Simulation summary

When the (201) surface of CuGa2O2(PO4) [C2] is calculated with DFT (r2SCAN), the surface energy per unit area is 0.73 J/m2.

We ran DFT (r2SCAN) on KUVO6 [P21/c] and found that its magnetic moment is 0.00 μ_B/atom.

We ran DFT (r2SCAN) on a (11-20) slab of trigonal Ga3CuNi [P3m1, no. 156] (spin-unpolarized) and found that its vacuum work function is 4.68 eV.

We ran DFT (r2SCAN) on rhombohedral SnBaN2 [R-3m, no. 166] and found that its cell volume per atom is 15.9 Å³ per atom.

When cubic Sn8Ni9Zr8 [F-43m, no. 216] is calculated with DFT (r2SCAN), the magnetic moment is 0.00 μ_B/atom.

We ran DFT (r2SCAN) on monoclinic Ga2Ta6Ge9As [C2, no. 5] and found that its formation energy from the elements is -0.22 eV per atom.

We ran the study of a defect (r²SCAN+rVV10, against HSE06's band edges) on the lithium interstitial (Li_i) in rhombohedral In2Se3 (diindium triselenide) [R3m, no. 160] and found that its defect formation enthalpy at mid-gap EF under the growth conditions most favourable to the defect is 0.02 eV and its formation energy of the interstitial with the Fermi level at midgap, referenced to the pure element is -2.06 eV.

When hexagonal OsTl2O5 [P6_3/m, no. 176] is calculated with DFT-PBEsol, the calculated minimum direct energy gap is 0.88 eV.

When a (101) slab of monoclinic SrAs2O4 [P2_1/c, no. 14] is calculated with DFT (r2SCAN), the ionization potential (IP) is 5.66 eV.

We ran hybrid DFT (HSE06) on NiAs2O6 [P-31m] and found that its cell volume per atom is 9.7 Å³ per atom.

When hexagonal ScRbO2 [P6_3/mmc, no. 194] is calculated with r²SCAN+rVV10, the K0 is 110 GPa.

When monoclinic BiLa3O2S4 [P2_1/m, no. 11] is calculated with HISS, the band gap calculated with HISS is 2.71 eV and the calculated HISS minimum direct gap minus fundamental gap is 0.20 eV.

When the (010) surface of VO [Pmmn] is calculated with DFT (r2SCAN) (remark: on (010), next to V), the DFT-r2SCAN reaction barrier for H2O dissociation starting from the free molecule and clean surface is 0.14 eV, the activation barrier Ea for H2O(ads) dissociation calculated with the r2SCAN functional is 0.89 eV, the ETS for H2O dissociation in r2SCAN is 0.14 eV and the adsorption energy ΔE_ads of H2O dissociated into neighboring fragments, calculated with r2SCAN is -1.28 eV.

We ran DFT (r2SCAN) on orthorhombic AcY2Se4 [Cmcm, no. 63] and found that its formation energy from the elements is -2.23 eV per atom.

We ran G0W0 with spin-orbit coupling on orthorhombic Bi2Ti2O7 (bismuth pyrotitanate) [Ima2, no. 46] and found that its calculated band gap is 3.74 eV. When Bi2Ti2O7 (Fd-3m) is measured, the band gap is 3.0 eV.

We ran r²SCAN+rVV10 on rhombohedral ZnSnP2 (zinc tin diphosphide) [R-3m, no. 166] and found that its cell volume per atom is 22.8 Å³ per atom.

We ran DFT (r2SCAN) on monoclinic ZnCdCu4Ge2O8 [P2/c, no. 13] and found that its cell volume per atom is 11.7 Å³ per atom.

We ran DFT (r2SCAN) on triclinic Nb2Li6O7 [P-1, no. 2] and found that its shear modulus is 67 GPa and its tensile modulus is 165 GPa.

We ran DFT (r2SCAN) on a (010) slab of orthorhombic Sn2GaPt3Hf3 [Imm2, no. 44] and found that its surface energy per unit area is 1.70 J/m2.

We ran r²SCANh on orthorhombic ZnSiN2 [Pna21] and found that its magnetic moment is 0.00 μ_B/atom.

When MgGeAs2 [I-42d] is calculated with HSE06 with spin-orbit coupling where it matters, at 300 K, the HSE06 hole DOS mass is 0.32 m0.

We ran DFT (r2SCAN) on monoclinic RuNb11Si24 [C2, no. 5] and found that its magnetic moment is 0.00 μ_B/atom.

We ran DFT (r2SCAN) on orthorhombic Ca2LaCd2Ge2O12As [Ibca, no. 73] and found that its K0 is 120 GPa.

We ran DFT (r2SCAN) on the (116) surface of ZrAl3-type Pd3Tl [I4/mmm] and found that its vacuum work function is 4.59 eV.

We ran PET-MAD on a (0001) slab of trigonal Hf6Sc5N12 [P-3m1, no. 164] and found that its machine learning force field (MLFF) energy of nondissociative H2O adsorption at MLFF-relaxed geometries is -0.45 eV.

When orthorhombic AlCo3Si5 [Imm2, no. 44] is calculated with DFT (r2SCAN), the signed spin polarisation of the current (majority +, minority −) is 0.00 %, the lowest plasma frequency ωp along any direction is 5.02 eV, the ωp (maximum over directions) is 6.47 eV, the ρλ figure of merit is 9.3 10⁻¹⁶ Ω m², the ρ0λ along the optimal transport axis is 7.6 10⁻¹⁶ Ω m² and the ρλ figure of merit along the least favorable axis is 12.1 10⁻¹⁶ Ω m².

When orthorhombic NbTi2CrN4 [Cmmm, no. 65] is calculated with DFT (r2SCAN), the density is 6.37 g/cm3, the signed distance to the hull of all other phases (positive above) is 104 meV/atom, the atomisation energy per atom is 6.22 eV per atom and the DOS(EF) is 0.39 per eV per atom.

We ran DFT (r2SCAN) on orthorhombic CsAlO4Te [Pnma, no. 62] and found that its density is 4.50 g/cm3, its signed distance to the hull of all other phases (positive above) is 16 meV/atom and its atomisation energy per atom is 4.66 eV per atom.

We ran DFT (r2SCAN) on monoclinic Cu2SiSe2S [Cc, no. 9] and found that its density is 4.92 g/cm3, its signed distance to the hull of all other phases (positive above) is 38 meV/atom and its atomisation energy per atom is 3.81 eV per atom.

We ran DFT (r2SCAN) on tetragonal Ru2SmP2 [I4/mmm, no. 139] and found that its density is 8.61 g/cm3, its signed distance to the hull of all other phases (positive above) is -43 meV/atom and its DOS(EF) is 0.41 per eV per atom.

When triclinic W6ThLa3O24 [P1, no. 1] is calculated with hybrid DFT (HSE06), the cell volume per atom is 15.1 Å³ per atom.

We ran r²SCAN+U on 2H-barium manganese trioxide [P6_3/mmc, no. 194] and found that its shear modulus is 26 GPa and its tensile modulus is 72 GPa.